At the DFT-r2SCAN level, neutral N in an interstitial position in trigonal TaTi₂C₂Si (P3̄m1) (48 atoms per supercell, pure elements as reference) shows a defect formation enthalpy ΔH_f of -1.0 eV.